DFT results

MgMo2O7 (P21/c); r2SCAN; second-order elastic constant C46 -7.8 GPa
AgCuF4 (C2/c); r2SCAN; second-order elastic constant C11 121 GPa; second-order elastic constant C12 45.7 GPa; second-order elastic constant C13 57.5 GPa; second-order elastic constant C22 80.8 GPa; second-order elastic constant C23 44.7 GPa; second-order elastic constant C33 68.5 GPa
ZrRh4Zn2In (P4/mmm); r2SCAN; second-order elastic constant C11 291 GPa; second-order elastic constant C12 115 GPa; second-order elastic constant C13 152 GPa; second-order elastic constant C33 255 GPa; second-order elastic constant C44 90.8 GPa; second-order elastic constant C66 67.9 GPa
Zr4SnC3 (P63/mmc); r2SCAN; second-order elastic constant C11 343 GPa; second-order elastic constant C12 86.9 GPa; second-order elastic constant C13 92.2 GPa; second-order elastic constant C33 306 GPa; second-order elastic constant C44 114 GPa
K2SrBr4 (Pbam); r²SCAN+rVV10; second-order elastic constant C11 31.6 GPa; second-order elastic constant C12 11.5 GPa; second-order elastic constant C13 14.5 GPa; second-order elastic constant C22 21.4 GPa; second-order elastic constant C23 14.5 GPa; second-order elastic constant C33 30.1 GPa
Ga2MoO4(SeO3)2 (Pnma); r2SCAN; second-order elastic constant C11 61.3 GPa; second-order elastic constant C12 28.2 GPa; second-order elastic constant C13 26.8 GPa; second-order elastic constant C22 127 GPa; second-order elastic constant C23 32.9 GPa; second-order elastic constant C33 63.9 GPa
C7H14Br2O3 (Pmn21); r²SCAN+rVV10; second-order elastic constant C11 20.0 GPa; second-order elastic constant C12 3.8 GPa; second-order elastic constant C13 7.7 GPa; second-order elastic constant C22 23.6 GPa; second-order elastic constant C23 5.9 GPa; second-order elastic constant C33 13.2 GPa
Sr3PtO6 (R-3); r2SCAN; second-order elastic constant C11 153 GPa; second-order elastic constant C12 74.6 GPa; second-order elastic constant C13 79.0 GPa; second-order elastic constant C33 108 GPa; second-order elastic constant C44 26.6 GPa; second-order elastic constant C14 1.2 GPa